First-principles data

Within r2SCAN, an O atom (bonded to 3 Ga at 1.83 to 2.00 Å) in amorphous Ga-Zn-O with Ga:Zn = 1:1 (defect-free, quenched sample 1) (remark: such values missed their lab check; a learned potential made the glass) is found to have a quadrupole coupling C_Q of ¹⁷O of 5.73 MHz and a field-gradient asymmetry η of 0.32. Within HSE06 on r2SCAN geometries, an O atom (bonded to 2 Ga and 1 Zn; 3.31 Å from the defect) at interstitial H (charge -1; as H on metal; nearest metals In at 1.9 Å, In at 2.0 Å, Zn at 2.2 Å, Ga at 3.2 Å and Zn at 3.3 Å) in low-density amorphous InGaZnO4 (5.53 g/cm³) (remark: such values missed their lab check; a learned potential made the glass; usually not the lowest form at this charge) is found to have a quadrupole coupling C_Q of ¹⁷O of 5.14 MHz. Within HSE06 on r2SCAN geometries, an O atom (bonded to 2 In and 1 Zn; to 3 In and 1 Zn without the defect; 3.86 Å from the defect) at an O vacancy holding one H (charge +1; as H on metal; the missing O was bonded to 1 In, 1 Ga and 2 Zn; nearest metals Zn at 2.0 Å, Zn at 2.0 Å, Ga at 2.2 Å, In at 2.9 Å and Zn at 3.1 Å) in non-crystalline In–Ga–Zn oxide with [In]:[Ga]:[Zn] = 2:1:2 (remark: such values missed their lab check; a learned potential made the glass; includes a lasting rearrangement of the glass) is found to have a quadrupole coupling C_Q of ¹⁷O of 5.04 MHz. Within HSE06 on r2SCAN geometries, an O atom (bonded to 3 Ga; 3.02 Å from the defect) at interstitial H (charge -1; as H on metal; nearest metals Ga at 1.6 Å, Zn at 1.8 Å, Ga at 3.0 Å, Ga at 3.3 Å and Zn at 3.4 Å) in non-crystalline In–Ga–Zn oxide with [In]:[Ga]:[Zn] = 1:3:2 (remark: such values missed their lab check; a learned potential made the glass; usually not the lowest form at this charge) is found to have a quadrupole coupling C_Q of ¹⁷O of 6.16 MHz. An O atom (bonded to 1 In, 1 Ga and 1 Zn at 1.83 to 2.12 Å) in non-crystalline In–Ga–Zn oxide with [In]:[Ga]:[Zn] = 5:1:3 (defect-free, quenched sample 2) was studied in HSE06 on r2SCAN geometries (remark: such values missed their lab check; a learned potential made the glass), where its quadrupole coupling C_Q of ¹⁷O equals 4.74 MHz. Within r2SCAN, an O atom (bonded to 4 In; 2.67 Å from the defect) at an O vacancy holding two H (charge 0; as two H on metals; the missing O was bonded to 4 In; nearest metals In at 1.8 Å, In at 2.4 Å, In at 2.5 Å, In at 3.1 Å and In at 3.7 Å) in a-In2O3 (remark: such values missed their lab check; a learned potential made the glass) is found to have a quadrupole coupling C_Q of ¹⁷O of 3.90 MHz and a field-gradient asymmetry η of 0.17. An O atom (bonded to 2 Ga and 1 Zn; 3.71 Å from the defect) at interstitial H (charge -1; as H on metal; nearest metals Zn at 1.7 Å, In at 1.9 Å, Zn at 3.2 Å, Ga at 3.3 Å and Ga at 3.3 Å) in amorphous In-Ga-Zn oxide (In:Ga:Zn = 1:1:2) was studied in LAK on r2SCAN geometries (remark: such values missed their lab check; a learned potential made the glass; usually not the lowest form at this charge), where its quadrupole coupling C_Q of ¹⁷O equals 4.81 MHz. Within r2SCAN, an O atom (bonded to 3 In and 1 Zn; 3.10 Å from the defect) at interstitial H (charge +1; as a hydroxyl; nearest metals Zn at 2.2 Å, Zn at 2.4 Å, Zn at 2.5 Å, In at 2.6 Å and In at 2.7 Å) in amorphous In-Zn-O with In:Zn = 1:1 (remark: such values missed their lab check; a learned potential made the glass; includes a lasting rearrangement of the glass) is found to have a quadrupole coupling C_Q of ¹⁷O of 3.05 MHz and a field-gradient asymmetry η of 0.46. An O atom (bonded to 3 Ga; 2.79 Å from the defect) at interstitial H (charge -1; as H on metal; nearest metals Ga at 1.6 Å, In at 2.5 Å, Ga at 3.0 Å, Ga at 3.2 Å and Ga at 3.5 Å) in amorphous In-Ga-O with In:Ga = 1:5 was studied in r2SCAN (remark: such values missed their lab check; a learned potential made the glass; usually not the lowest form at this charge), where its quadrupole coupling C_Q of ¹⁷O equals 5.66 MHz and its field-gradient asymmetry η equals 0.39. An O atom (bonded to 3 Ga; 3.09 Å from the defect) at interstitial H (charge -1; as a hydroxyl; nearest metals Ga at 2.3 Å, Ga at 2.6 Å, Ga at 2.7 Å, In at 2.8 Å and Ga at 3.1 Å) in amorphous In-Ga-O with In:Ga = 1:2 was studied in LAK on r2SCAN geometries (remark: such values missed their lab check; a learned potential made the glass; metals trap two of the electrons, and in HSE06 such forms are almost never as stable as charge +1; includes a lasting rearrangement of the glass), where its quadrupole coupling C_Q of ¹⁷O equals 3.83 MHz. Within LAK on r2SCAN geometries, an O atom (bonded to 2 In and 2 Zn; 2.51 Å from the defect) at an O vacancy holding one H (charge +1; as H on metal; the missing O was bonded to 3 In and 1 Zn; nearest metals Zn at 1.8 Å, In at 2.1 Å, In at 2.3 Å, In at 2.6 Å and In at 3.4 Å) in amorphous In-Zn-O with In:Zn = 2:1 (remark: such values missed their lab check; a learned potential made the glass) is found to have a quadrupole coupling C_Q of ¹⁷O of 3.14 MHz. Within HSE06 on r2SCAN geometries, an O atom (bonded to 1 In, 1 Ga and 1 Zn; to 1 In, 1 Ga and 2 Zn without the defect; 3.04 Å from the defect) at an O vacancy holding two H (charge +2; as one H on metal and a hydroxyl; the missing O was bonded to 1 In, 1 Ga and 1 Zn; nearest metals Ga at 2.1 Å, Zn at 2.5 Å, In at 2.7 Å, Zn at 3.3 Å and Ga at 3.5 Å) in non-crystalline In–Ga–Zn oxide with [In]:[Ga]:[Zn] = 1:3:6 (remark: such values missed their lab check; a learned potential made the glass) is found to have a quadrupole coupling C_Q of ¹⁷O of 4.42 MHz. Within r2SCAN, an O atom (bonded to 3 In and 1 Zn; to 2 In and 1 Zn without the defect; 3.58 Å from the defect) at interstitial H (charge -1; as a hydroxyl; nearest metals Zn at 2.5 Å, Zn at 2.5 Å, In at 2.6 Å, In at 2.9 Å and In at 3.0 Å) in non-crystalline In–Ga–Zn oxide with [In]:[Ga]:[Zn] = 4:2:3 (remark: such values missed their lab check; a learned potential made the glass; it may ionize in a larger cell; metals trap two of the electrons, and in HSE06 such forms are almost never as stable as charge +1) is found to have a quadrupole coupling C_Q of ¹⁷O of 2.38 MHz and a field-gradient asymmetry η of 0.55. Within LAK on r2SCAN geometries, an O atom (bonded to 2 Ga and 1 Zn at 1.85 to 2.01 Å) in amorphous Ga-Zn oxide (Ga:Zn = 2:1) (defect-free, quenched sample 2) (remark: such values missed their lab check; a learned potential made the glass) is found to have a quadrupole coupling C_Q of ¹⁷O of 4.60 MHz. Within HSE06 on r2SCAN geometries, an O atom (bonded to 2 Ga and 1 Zn at 1.85 to 2.12 Å) in amorphous Ga-Zn-O with Ga:Zn = 5:1 (defect-free, quenched sample 1) (remark: such values missed their lab check; a learned potential made the glass) is found to have a quadrupole coupling C_Q of ¹⁷O of 5.82 MHz. An O atom (bonded to 3 In and 1 Zn at 2.01 to 2.31 Å) in non-crystalline In–Ga–Zn oxide with [In]:[Ga]:[Zn] = 3:1:2 (defect-free, quenched sample 1) was studied in HSE06 on r2SCAN geometries (remark: such values missed their lab check; a learned potential made the glass), where its quadrupole coupling C_Q of ¹⁷O equals -2.49 MHz. Within r2SCAN, an O atom (bonded to 1 In and 3 Zn; 2.89 Å from the defect) at interstitial H (charge -1; as a hydroxyl; nearest metals Zn at 2.3 Å, Zn at 2.3 Å, Zn at 2.6 Å, Zn at 2.7 Å and Zn at 2.9 Å) in amorphous In-Zn-O with In:Zn = 1:5 (remark: such values missed their lab check; a learned potential made the glass; it may ionize in a larger cell; metals trap two of the electrons, and in HSE06 such forms are almost never as stable as charge +1; the sign means little, as η is near 1) is found to have a quadrupole coupling C_Q of ¹⁷O of -1.30 MHz and a field-gradient asymmetry η of 0.96. An O atom (bonded to 1 In and 2 Ga; 3.33 Å from the defect) at interstitial H (charge -1; as a hydroxyl; nearest metals Ga at 2.5 Å, In at 2.6 Å, In at 2.8 Å, In at 2.9 Å and In at 3.0 Å) in amorphous In-Ga oxide (In:Ga = 1:1) was studied in HSE06 on r2SCAN geometries (remark: such values missed their lab check; a learned potential made the glass; metals trap two of the electrons, and in HSE06 such forms are almost never as stable as charge +1; includes a lasting rearrangement of the glass), where its quadrupole coupling C_Q of ¹⁷O equals 5.90 MHz. Within LAK on r2SCAN geometries, an O atom (bonded to 1 In, 1 Ga and 2 Zn; 3.17 Å from the defect) at an O vacancy (charge +2; the missing O was bonded to 2 In and 2 Zn; nearest metals In at 2.0 Å, Zn at 2.3 Å, Zn at 2.3 Å, In at 3.0 Å and Zn at 3.4 Å) in non-crystalline In–Ga–Zn oxide with [In]:[Ga]:[Zn] = 3:1:1 (remark: such values missed their lab check; a learned potential made the glass; includes a lasting rearrangement of the glass) is found to have a quadrupole coupling C_Q of ¹⁷O of 0.98 MHz. An O atom (neighbours Ga at 1.92 Å (which has 5 O), Ga at 1.94 Å (6 O), Ga at 1.96 Å (5 O); 3.09 Å from the defect) at an O vacancy holding one H (charge +1; as H on metal; the missing O was bonded to 3 Ga; nearest metals Ga at 1.7 Å, Ga at 1.8 Å, Ga at 2.4 Å, Ga at 3.0 Å and Ga at 3.1 Å) in amorphous Ga2O3 was studied in HSE06 on r2SCAN geometries (remark: such values missed their lab check; a learned potential made the glass; includes a lasting rearrangement of the glass), where its quadrupole coupling C_Q of ¹⁷O equals -4.46 MHz and its field-gradient asymmetry η equals 0.83. An O atom (bonded to 1 Ga and 3 Zn at 1.84 to 2.14 Å) in amorphous Ga-Zn-O with Ga:Zn = 1:2 (defect-free, quenched sample 2) was studied in r2SCAN (remark: such values missed their lab check; a learned potential made the glass; the sign means little, as η is near 1), where its quadrupole coupling C_Q of ¹⁷O equals -3.37 MHz and its field-gradient asymmetry η equals 0.90. An O atom (bonded to 4 In at 2.05 to 2.40 Å) in amorphous In-Zn oxide (In:Zn = 5:1) (defect-free, quenched sample 2) was studied in r2SCAN (remark: such values missed their lab check; a learned potential made the glass), where its quadrupole coupling C_Q of ¹⁷O equals -2.43 MHz and its field-gradient asymmetry η equals 0.74. Within HSE06 on r2SCAN geometries, an O atom (bonded to 1 In and 3 Zn; 2.60 Å from the defect) at an O vacancy holding one H (charge +1; as H on metal; the missing O was bonded to 1 In and 3 Zn; nearest metals Zn at 1.9 Å, In at 2.1 Å, Zn at 2.3 Å, Zn at 2.8 Å and Zn at 3.2 Å) in amorphous In-Zn-O with In:Zn = 1:3 (remark: such values missed their lab check; a learned potential made the glass; the sign means little, as η is near 1) is found to have a quadrupole coupling C_Q of ¹⁷O of -1.96 MHz. Within r2SCAN, an O atom (bonded to 1 In and 3 Zn; 3.05 Å from the defect) at interstitial H (charge +1; as a hydroxyl; nearest metals Zn at 2.4 Å, Zn at 2.6 Å, In at 2.7 Å, In at 2.9 Å and Zn at 3.0 Å) in non-crystalline In–Ga–Zn oxide with [In]:[Ga]:[Zn] = 5:1:6 (remark: such values missed their lab check; a learned potential made the glass; the sign means little, as η is near 1) is found to have a quadrupole coupling C_Q of ¹⁷O of -1.48 MHz and a field-gradient asymmetry η of 0.94.